Within r²SCAN, AuCu3-type YSn3 in Pm-3m (remark: not checked against measurements) is found to have a squared Drude plasma energy of 59.5 eV².

Se(SiMe3)2 adsorbed on hydroxylated α-Al2O3(0001), with 15.3 bridging OH per nm² (molecularly adsorbed at 0.73 per nm²) was studied in RPBE-D3//r2SCAN+rVV10 (remark: not checked against measurements), where its adsorption energy (negative if bound) equals -0.99 eV.

an isolated pair of neutral Y and Mo atoms (lowest electronic state found, relative to the separate atoms) was studied in scalar-relativistic PBE0 (remark: not checked against measurements), where its interaction energy (2.2 Å apart) equals -1.326 eV.

the symmetric (102)[010] tilt boundary of a rutile TiO<sub>2</sub> bicrystal was studied in r²SCAN (remark: not checked against measurements; may depend on the cell's size), where its grain boundary energy equals 0.888 J/m² and its excess volume per area equals 0.10 Å.

Within r2SCAN + transition-state theory, an O vacancy in amorphous InGaZnO4 of low density (4.75 g/cm³) (168-atom sample no. 3) (remark: a learned potential made the glass; not checked against measurements) is found to have an activation energy of the defect's diffusivity (charge +2, 100 to 400 °C) of 1.63 eV and a log10 of the diffusivity's Arrhenius prefactor in cm²/s (charge +2, 100 to 400 °C) of 0.4.

Within r2SCAN molecular dynamics, the recoil ejection of Ge from the surface of bare p(2×2)-reconstructed Si<sub>0.5</sub>Ge<sub>0.5</sub>(100) surface with buckled dimers (kick along the outward normal to the Ge atom, which has 2 Ge-Ge and 1 Ge-Si bonds to the surface and is outermost, 1.22 nm² cell at 0 K, one trajectory after a recoil of 7.518 eV) is found to have a force pulling the Ge back (at 131.34 fs) of 0.89 eV/Å and a force pulling the Ge back (at 171.09 fs) of 0.45 eV/Å.

Within r²SCAN, O vacancy in amorphous In–Ga–Zn–O with a cation ratio In:Ga:Zn of 1:1:4 (Fermi level at the conduction band edge, relative to ½O<sub>2</sub>) (remark: a learned potential made the glass; not checked against measurements) is found to have a standard deviation over samples of the formation energy at the most stable site (charge +2) of 0.13 eV and a standard deviation over samples of the formation energy at the most stable site (charge 0) of 0.20 eV.

the gas-phase oxidative addition Ru(acac)2(CO) + SiH4 → RuH(SiH3)(acac)2(CO) (acac: acetylacetonate) was studied in PBE0-D3(BJ)//ωB97X-D3(BJ) (remark: the same calculation in ωB97M-V missed its lab check on transition metals' reaction enthalpies; a species has a lower, rearranged form), where its reaction enthalpy at 298 K equals -6.9 kJ/mol.

Within ωB97M-V/SMD//B3LYP-D4, the aqueous cleavage of the Si-H bond of Si(SiH3)(PH2)(OH)-H (a cluster model of silicon with phosphorus) by water (associative route in pure H₂O, 3 explicit waters in addition to the reactants) (remark: this method missed its lab check; in ωB97M-V/SMD it lies below a neighboring minimum, so is no barrier from that side) is found to have a Gibbs energy of the first transition state relative to the separated reactants (Si-O forms and 2 H transfers, 25 °C) of 80.6 kJ/mol.

Within LAK on r2SCAN geometries, an O atom (bonded to 2 In and 1 Ga; 2.87 Å from the defect) at an O vacancy holding one H (charge +1; as H on metal; the missing O was bonded to 2 In and 2 Zn; nearest metals Zn at 2.0 Å, In at 2.1 Å, In at 2.4 Å, Zn at 2.6 Å and Zn at 3.1 Å) in amorphous oxide with a metal composition of In:Ga:Zn = 3:1:1 (remark: such values missed their lab check; a learned potential made the glass) is found to have a quadrupole coupling C_Q of ¹⁷O of 1.82 MHz.

Within rev-vdW-DF2, O<sub>2</sub>(ads) → 2 O(ads) on Ir(111) covered with 2.9 PF<sub>3</sub> nm⁻² (1.03 nm² surface supercell) (remark: not checked against measurements) is found to have a reaction energy (each species adsorbed separately) of -2.25 eV.

[Ba(C<sub>2</sub>O<sub>4</sub>)(H<sub>2</sub>O)<sub>8</sub>] dissolved in water (tricapped trigonal prismatic, singlet, ligand bound by 1 carboxyl O; ligand, in any protonation state: oxalate) was studied in ωB97M-V/SMD//B3LYP-D4 with 12 explicit outer waters, where its total intrinsic atomic orbital charge on the outer waters equals 0.05 e.

the gas-phase dissociative ionization e⁻ + Ag(dmae) → Ag + dmae⁺ (rearranged) + 2 e⁻ (dmae: 2-dimethylaminoethoxo) was studied in PBE0-D3(BJ)//ωB97X-D3(BJ) (remark: not checked against measurements), where its thermochemical threshold energy at 0 K equals 6.94 eV.

Within harmonic transition-state theory on optB88-vdW//rev-vdW-DF2, CH<sub>3</sub>CH<sub>2</sub>CH<sub>2</sub>* → CH<sub>3</sub>CHCH<sub>2</sub>* + H* on Ru(10-11) (remark: the same calculation in rev-vdW-DF2 missed its lab check on barriers) is found to have a log10 of the forward rate constant in s⁻¹ (200 °C) of 11.4, a log10 of the forward rate constant in s⁻¹ (300 °C) of 11.7, a log10 of the forward rate constant in s⁻¹ (400 °C) of 11.9 and a log10 of the backward rate constant in s⁻¹ (300 °C, per site at unit coverages) of 6.9.

Within DD-RSH-CAM, Ga<sub>In</sub> in wurtzite indium nitride in P6<sub>3</sub>mc, hexagonal (remark: this method missed its lab check) is found to have an only stable charge of 0.00 e.

Within HSE06 on r2SCAN geometries, an O atom (neighbours Ga at 1.88 Å (which has 4 O), Ga at 1.93 Å (3 O), Zn at 2.10 Å (5 O), Zn at 2.19 Å (4 O); 2.89 Å from the defect) at an O vacancy holding one H (charge 0; as H on metal; the missing O was bonded to 2 Ga and 1 Zn; nearest metals Ga at 1.7 Å, Ga at 2.1 Å, Zn at 2.2 Å, Ga at 3.1 Å and Ga at 3.3 Å) in a-GaZnO (Ga:Zn = 2:1) (remark: not checked against measurements; a learned potential made the glass; it may ionize in a larger cell; this form is never the stable one in HSE06) is found to have an isotropic ¹⁷O hyperfine coupling of -86.0 MHz, a principal ¹⁷O hyperfine value (smallest in size) of -74.0 MHz, a principal ¹⁷O hyperfine value (middle in size) of -75.0 MHz and a principal ¹⁷O hyperfine value (largest in size) of -108 MHz.

Within CCSD(T)//ωB97X-D3(BJ), gaseous ZrCl3(SMe) (name: trichloro(methanethiolato)zirconium) (remark: not checked against measurements) is found to have a vertical ionization energy of 9.89 eV, an adiabatic ionization energy of 9.28 eV, a vertical electron affinity of 0.91 eV, an adiabatic electron affinity of 1.47 eV and an anion vertical detachment energy of 1.90 eV.

Within HSE06 on r2SCAN geometries, an O atom (bonded to 2 In and 1 Ga; 3.16 Å from the defect) at an O vacancy (charge 0; the missing O was bonded to 3 In and 1 Zn; nearest metals Zn at 1.6 Å, In at 1.9 Å, In at 2.5 Å, In at 2.9 Å and In at 3.1 Å) in amorphous In-Ga-Zn oxide (In:Ga:Zn = 3:1:2) (remark: such values missed their lab check; a learned potential made the glass; it may ionize in a larger cell) is found to have a quadrupole coupling C_Q of ¹⁷O of 4.46 MHz.

missing O atom with H added, near the boundary of amorphous Al<sub>2</sub>O<sub>3</sub> on amorphous InGaZnO<sub>4</sub> (distance from interface 1 into the amorphous InGaZnO<sub>4</sub>: 0.2 Å) was studied in TASK (remark: one site in one model; shallow levels aren't counted; the passivant doesn't stay bonded at the defect; its depth differs with its charge), where its stable charge with the Fermi level at the VBM of amorphous InGaZnO4 equals 3 e and its stable charge with the Fermi level at the CBM of amorphous InGaZnO4 equals 1 e.

Mo<sub>Sn</sub> in cassiterite (tin dioxide) (charge state +2) was studied in r²SCAN (remark: such values missed their lab check), where its initial-state O 1s binding-energy shift from the perfect crystal (mean over 4 atoms 1.9 Å from the defect's centre) equals 1.56 eV, its initial-state O 1s binding-energy shift from the perfect crystal (mean over 2 atoms 2.0 Å from the defect's centre) equals 1.29 eV and its initial-state O 1s binding-energy shift from the perfect crystal (mean over 4 atoms 3.6 Å from the defect's centre) equals 0.62 eV.

The ligand transfer F* + SiCl4 → Cl* + SiFCl3, which hands Cl to a top Ga atom (originally bonded to 3 F and 2 O) on (010) surface of fluorinated β-Ga<sub>2</sub>O<sub>3</sub>, 11.6 F atoms/nm² (surface unit cell of 1.37 nm²) was studied in HSE06-D3(BJ)//r2SCAN+rVV10 (remark: r2SCAN+rVV10 missed its lab check on barriers; the surface is metastable, as it has a lower form), where its activation barrier (from the adsorbed state) equals 0.42 eV, its transition-state energy (relative to the separated reactants) equals -0.31 eV and its reverse barrier (from the adsorbed products) equals 0.53 eV.

the CoSi<sub>2</sub>(001)/Pca2_1-Hf<sub>0.5</sub>Zr<sub>0.5</sub>O<sub>2</sub>(001)/CoSi<sub>2</sub>(001) junction in short circuit with Si termination of both electrodes (8 cation planes thick, ordered alloy, fluorite-type CoSi2 strained to fit the film, abrupt single-domain model, polarization counted from cubic fluorite, with 1 O removed for each outermost cation at its top interface, polarized away from the top interface) was studied in PBEsol on r2SCAN+rVV10 geometries (remark: not checked against measurements; the electrode is strained by up to 5.1%), where its shift of the top interface's electron barrier from the stoichiometric interface's equals -0.02 eV.

Within r2SCAN-D4//ωB97X-D3(BJ), the splitting of a free SiHF<sub>2</sub>I molecule into neutral SiHF<sub>2</sub> and I fragments (remark: not checked against measurements) is found to have a bond dissociation energy at 0 K of 3.28 eV.

Within RPBE ΔSCF on r2SCAN+rVV10 geometries, a C atom (bonded to 3 H and C) of intact adsorbed EtSH on uncovered (110) face of tungsten (adsorbed at a surface density of 0.88 × 10¹⁴ per cm²) (remark: not checked against measurements; at best metastable, as a reacted form is lower; a charge-transfer final state, so the main line may lie higher) is found to have a core-level C 1s binding-energy shift (relative to C bonded to 3 H and C in gaseous EtSH, after adding the adsorbate-free surface's work function) of -0.83 eV.

an antiparallel bilayer of CdI2-type CaCl2 on InSe in AbbA AcB stacking (sites lettered from the bottom, anions in capitals, strained to a common lattice) was studied in HSE06-D3(BJ) on r2SCAN+rVV10 geometries (remark: not checked against measurements; sensitive to the layer spacing, which this method didn't relax), where its energy relative to AbbA BaC stacking equals 105.15 meV per unit cell.

An H atom (neighbours Ga at 1.62 Å (which has 5 O), Ga at 2.19 Å (4 O); nearest O at 2.44 and 2.63 Å) at interstitial H (charge -1; as H on metal; nearest metals Ga at 1.6 Å, Ga at 2.2 Å, Ga at 3.2 Å, Ga at 3.3 Å and In at 3.4 Å) in amorphous oxide with a metal composition of In:Ga:Zn = 1:4:1 was studied in LAK on r2SCAN geometries (remark: such values missed their lab check, which had only other elements; a learned potential made the glass; usually not the lowest form at this charge; includes a lasting rearrangement of the glass), where its quadrupole coupling C_Q of ²H equals 0.073 MHz and its field-gradient asymmetry η equals 0.05.

Within RPBE, O<sub>i</sub> in AlPd in P2<sub>1</sub>3, cubic (remark: not checked against measurements) is found to have a formation energy relative to that of O's most stable site (extreme Pd-rich limit, where a native defect costs no energy) of 0.00 eV, a formation energy relative to that of O's most stable site (extreme Al-rich limit, where a native defect costs no energy) of 0.87 eV and a formation energy relative to that of O's most stable site (chemical potentials midway between their two extremes) of 0.14 eV.

gaseous [BCl2(OH)]2 was studied in PBE0-D3(BJ), where its shortest B-Cl distance (centre to ligand) equals 1.747 Å, its longest B-Cl distance (centre to ligand) equals 1.781 Å, its shortest B-O distance (centre to ligand) equals 1.328 Å, its longest B-O distance (centre to ligand) equals 1.349 Å, its intrinsic atomic orbital charge on the central B equals 0.37 e and its Bader charge on the central B equals 2.19 e.

An In atom (with a share of the trapped electrons; neighbours O at 2.12, 2.27, 2.29, 2.34 and 2.36 Å; nearest metal Zn at 2.84 Å; 2.01 Å from the defect) at an O vacancy (charge 0; the missing O was bonded to 3 In; nearest metals In at 2.0 Å, Zn at 2.2 Å, In at 2.4 Å, In at 2.5 Å and In at 2.9 Å) in amorphous oxide with a metal composition of In:Ga:Zn = 5:1:3 was studied in HSE06 on r2SCAN geometries (remark: such values missed their lab check, which had only other elements; a learned potential made the glass; the structure isn't a minimum in HSE06; it may ionize in a larger cell), where its quadrupole coupling C_Q of ¹¹⁵In equals -189 MHz and its field-gradient asymmetry η equals 0.74.

Within DD-PBE0, a substitutional fluorine impurity (F_O) in an amorphous oxide of In and Ga in the atomic ratio 1:1 (in place of an O atom that was bonded to Ga at 1.84 and 1.86 Å and In at 2.08 Å, Fermi level at the bottom of the conduction band, with 1/2 F<sub>2</sub> and 1/2 O<sub>2</sub> as references) (remark: a learned potential made the glass; not checked against measurements; one site in one model) is found to have a formation energy (charge +1) of -0.44 eV.

the capture of a free electron by vapor-phase CF<sub>3</sub>COOH with dissociation to CF<sub>3</sub>⁻ + HOCO (parent molecule: trifluoroacetic acid) was studied in r2SCAN-D4//ωB97X-D3(BJ) (remark: not checked against measurements), where its thermochemical threshold energy at 0 K equals 2.08 eV.

An O atom (in HHfI2O; bonded to H and Hf, and to Hf of the surface) of the adsorbed product of the step O-HfI3* + H2O → O-HfI2(OH)* + HI (earlier: HfI4 binds at O-H and loses I as HI) on hydroxylated (-111) face of monoclinic-phase HfO<sub>2</sub> bearing 2.3 terminal and 2.3 bridging OH groups per square nanometer (adsorbed at a surface density of 0.76 × 10¹⁴ per cm²) was studied in PBEsol ΔSCF on r2SCAN+rVV10 geometries (remark: its lab check passed, but had no case like this; the product may have lower forms), where its core-level O 1s binding energy (from the vacuum level of the adsorbate-free surface, calibrated to one measured line) equals 536.90 eV and its core-level O 1s binding-energy shift (relative to the substrate's own line) equals 1.55 eV.